| Formula | Symmetry | Theory | Volume [Å^3/atom] |
|---|---|---|---|
| Mn$_{2}$CoH$_{5}$Se | I4mm | r²SCAN+rVV10 | 11.0 |
| NaY(CO3)2 | P2 | r²SCAN | 16.1 |